At the HSE06 level, LaPt2Ga2 in P4/nmm shows a density of states within about 0.2 eV of the Fermi level of 0.508 states/eV per atom.